First-principles data

PBE+D3(BJ) predicts that a 2D sheet of MoSTe (double layer, interlayer rotation 180°, S at the Mo top site) has a binding energy per unit area between the two layers of 0.583 J/m².
PBE+D3(BJ) gives a sheet of GaSe (two layers, turned 180°, Se over a hollow) a binding energy per unit area between the two layers of 0.295 J/m².
PET-MAD-S 1.6+D3(BJ) (machine-learned potential) gives a 2D sheet of InSe (bilayer, parallel stacking, Se over In) a binding energy per unit area between the two layers of 0.295 J/m².
PET-OMAD-S+D3(BJ) (machine-learned potential) predicts that a 2D sheet of ordered In0.5Ga0.5Se0.5Te0.5 (180°-twisted bilayer with Se in the hollow position) has a binding energy per unit area between the two layers of 0.516 J/m².